Calculated properties

Task: estimate the DFT-PBE result for the (110) surface of CePdBi (F-43m) (4.9 Å film).
Answer: ionisation energy 3.19 eV

Task: estimate the r2SCAN+SOC result for Al3N2As(100) surface (Imm2) (8.2 Å slab).
Answer: ionisation energy 5.43 eV